Compound, Symmetry, System, Functional, Result
MgScAlHfO6, R3, -, HSE06, theoretical smallest direct gap 6.558 eV; hole mass (harmonic mean over directions) 1.476 m_e
CaLaAuSSe2, Cmcm, at 4 GPa, HSE06, theoretical smallest direct gap 1.968 eV